Simulation summary

crystal, symmetry, theory, result
Zr3Si, I4/mmm, r²SCAN, density of states at the Fermi level 0.83 per eV per atom
AgCuO₂, P6₃/mmc, r2SCAN+U, Bader volume averaged over Ag sites 17.4 Å³; Bader volume averaged over Cu sites 7.7 Å³; Bader volume averaged over O sites 10.9 Å³
Ba₃Pd₇Sn₂, R-3m, r²SCAN, Ba 5p PDOS per atom integrated over occupied states 5.9; centroid of the occupied Ba 5p PDOS (EF = 0) -13.91 eV; Pd 4d PDOS per atom integrated over occupied states 9.5; centroid of the occupied Pd 4d PDOS (EF = 0) -2.84 eV; Sn 5s PDOS per atom integrated over occupied states 1.5; centroid of the occupied Sn 5s PDOS (EF = 0) -7.88 eV
Ca₂Ag₄Ga₃Sn, P-4m2, r²SCAN, reflectance at 450 nm 52 %; reflectance at 550 nm 71 %; reflectance at 633 nm 74 %; reflectance at 650 nm 74 %
V6PtAl, Pm-3, r²SCAN, atomic volume 13.6 Å^3/atom
MgZrNi, Cmcm, r²SCAN, ε′(633 nm) -7.5; imaginary permittivity ε″ at 633 nm 21
SrIn₂CrF₈, P-1, r2SCAN+U, average Bader charge of Sr 1.73 e; average Bader charge of In 1.54 e; average Bader charge of Cr 1.56 e; average Bader charge of F -0.80 e
CsKB₈O₁₂F₂, P321, r²SCAN, average Bader charge of Cs 0.93 e; average Bader charge of K 0.91 e; average Bader charge of B 2.44 e; average Bader charge of O -1.64 e; average Bader charge of F -0.87 e
KSb₂Se₄, P-1, r2SCAN+rVV10, "theoretical smallest direct band-gap energy Eg,dir 1.57 eV; theoretical Eg (with SOC) 1.22 eV"
C₉H₇NO₄Zn, C2/c, r2SCAN+rVV10, energy above the hull (EAH) 161 meV/atom; cohesive energy Ec 5.18 eV/atom; D_calc 2.19 g/cm3
ZnGa₂Se₂S₂, P1, r²SCAN, atomic volume 22.6 Å^3/atom
SrCaZnN2, I4mm, r2SCAN shifted to the HSE06 gap, theoretical offset of the absorption onset above the band gap 0.70 eV; optical absorption edge at 10 μm⁻¹ (direct transitions only) 2.67 eV; α_direct at λ = 589 nm 0.082 per μm; ideal solar cell efficiency for a 0.5 μm thick absorber with direct absorption only 10.7 %